Computed values

With transition-state theory on ωB97M(2)//PBE0-D3(BJ), we obtain for the gas-phase reaction InMe3 + HF → InMe2F + CH4 (remark: not checked against measurements; the barrier from the reactants' complex may be much higher) a log10 of the rate per molecule in s⁻¹ under 100 Pa of the co-reactant (200 °C) of 2.6, a log10 of the rate per molecule in s⁻¹ under 100 Pa of the co-reactant (300 °C) of 2.7 and a log10 of the rate per molecule in s⁻¹ under 100 Pa of the co-reactant (400 °C) of 2.8.

Calculations on polar o-Hf0.5Zr0.5O2 with 6.25% of the cations replaced by La and 1.56% of the O sites left vacant as compensation (ε = +1% (biaxial), (001) film, Hf15Zr15La2O63 SQS supercell, uniform P reversal, oxygen moving across the cation planes via a Pbcm structure) with r²SCAN+rVV10 (remark: this method missed its lab check; real films switch at far lower fields) yield an intrinsic coercive field from the path's steepest slope (forward) of 16.1 MV/cm and an intrinsic coercive field from the path's steepest slope (backward) of 15.6 MV/cm.